Simulation summary

When silicon on the nitrogen site next to magnesium on the silicon site in beta-silicon nitride (on the N site with 3 Si neighbours at a mean 1.74 Å, net spin 0 μB at charge -1 and 1 μB at charge -2, in a metastable form at charge -1) is calculated with r2SCAN (remark: such values missed their lab check), the 0 K emission peak width (FWHM) for capture of a VBM hole by the -2 charge state is 0.47 eV. When antimony on the yttrium site in cubic yttrium oxide (Ia-3) (on the Y site with 6 O neighbours at a mean 2.28 Å, net spin 0 μB at charge 0 and 1 μB at charge -1, in a metastable form at charge 0) is calculated with HISS (remark: one charge is never the lowest (negative U); one vibration describes it poorly; the host also self-traps holes; such values missed their lab check), the 0 K emission peak width (FWHM) for capture of a VBM hole by the -1 charge state is 0.47 eV. We ran HISS on magnesium on the tin site in rutile tin dioxide (P4$_2$/mnm) (net spin 3 μB at charge +1 and 2 μB at charge 0) (remark: the same atoms are lower as another defect; the spin is unsure; such values missed their lab check) and found that its emission bandwidth at 0 K for electron capture by a center of charge +1 is 0.55 eV. We ran HISS on Te on Si's site next to interstitial O in diamond cubic Si (Fd-3m) (net spin 0 μB at charge +2 and 1 μB at charge +1) (remark: such values missed their lab check) and found that its emission bandwidth at 0 K for electron capture by a center of charge +2 is 0.07 eV and its 0 K emission peak width (FWHM) for capture of a VBM hole by the +1 charge state is 0.08 eV. When gold on the aluminum site in wurtzite aluminum nitride (net spin 2 μB at charge 0 and 1 μB at charge -1) is calculated with HSE06 (remark: such values missed their lab check), the emission bandwidth at 0 K for electron capture by a center of charge 0 is 0.43 eV and the 0 K emission peak width (FWHM) for capture of a VBM hole by the -1 charge state is 0.41 eV. We ran DD-r²SCAN on chlorine on the oxygen site in α-alumina (R-3c) (net spin 1 μB at charge 0 and 0 μB at charge -1) (remark: one charge is never the lowest (negative U); such values missed their lab check) and found that its 0 K emission peak width (FWHM) for capture of a VBM hole by the -1 charge state is 0.86 eV. We ran HSE06 on niobium on a lattice site in cubic diamond (carbon) (net spin 1 μB at charge 0 and 2 μB at charge -1) (remark: such values missed their lab check) and found that its emission bandwidth at 0 K for electron capture by a center of charge 0 is 0.16 eV and its 0 K emission peak width (FWHM) for capture of a VBM hole by the -1 charge state is 0.14 eV. When an oxygen vacancy defect next to calcium on the hafnium site in baddeleyite-type hafnium oxide (on the O site with 3 Hf neighbours at a mean 2.08 Å, net spin 1 μB at charge -1 and 0 μB at charge -2, in a metastable form at charge -2) is calculated with HISS (remark: the host also self-traps holes; such values missed their lab check), the 0 K emission peak width (FWHM) for capture of a VBM hole by the -2 charge state is 0.50 eV. We ran DD-r²SCAN on C on O's site in monoclinic ZrO2 (P21/c) (on the O site with 4 Zr neighbours at a mean 2.21 Å, net spin 1 μB at charge -1 and 0 μB at charge -2) (remark: one charge is never the lowest (negative U); the host also self-traps holes; such values missed their lab check) and found that its 0 K emission peak width (FWHM) for capture of a VBM hole by the -2 charge state is 0.52 eV. When P on Si's site next to a vacancy of Si in alpha-quartz SiO2 (P3221) (net spin 1 μB at charge 0 and 0 μB at charge -1, in a metastable form at charge 0) is calculated with HISS (remark: such values missed their lab check), the emission bandwidth at 0 K for electron capture by a center of charge 0 is 0.86 eV. When phosphorus on the oxygen site in β-gallium oxide (C2/m) (on the O site with 3 Ga neighbours at a mean 1.87 Å, net spin 1 μB at charge +2 and 0 μB at charge +1, in a metastable form at charge +2) is calculated with HSE06 (remark: one charge is never the lowest (negative U); such values missed their lab check), the emission bandwidth at 0 K for electron capture by a center of charge +2 is 0.56 eV. When Ti on Hf's site in HfZrO4 (Pc) (net spin 1 μB at charge +1 and 0 μB at charge 0) is calculated with HISS (remark: the same atoms are lower as another defect; such values missed their lab check), the emission bandwidth at 0 K for electron capture by a center of charge +1 is 0.57 eV.